DFT results

cubic diamond (C), Li_C, charge -1, spin 1, about Cs symmetry, nucleus: Li with 6 C at 1.68 to 2.45 Å, part of the defect, 1.81 Å from the atom with the most spin by HSE06 → principal ⁷Li hyperfine value (smallest in size) 0.99 MHz, principal ⁷Li hyperfine value (middle in size) 1.40 MHz, principal ⁷Li hyperfine value (largest in size) -8.35 MHz
α-quartz SiO2 (P3221), C on O's site next to interstitial Li, charge 0, spin 1/2, about C1 symmetry, nucleus: Li with 4 O at 1.74 to 2.16 Å, part of the defect, 4.69 Å from the atom with the most spin by HSE06 → principal ⁷Li hyperfine value (smallest in size) -0.31 MHz, principal ⁷Li hyperfine value (middle in size) -0.33 MHz, principal ⁷Li hyperfine value (largest in size) 0.48 MHz
wurtzite AlN (P63mc), Ga on Al's site next to Li on Al's site, charge +1, spin 3/2, about Cs symmetry, nucleus: Li with 4 N at 2.01 to 2.10 Å, part of the defect, 2.09 Å from the atom with the most spin by HSE06 → principal ⁷Li hyperfine value (smallest in size) -2.29 MHz, principal ⁷Li hyperfine value (middle in size) -2.30 MHz, principal ⁷Li hyperfine value (largest in size) -5.52 MHz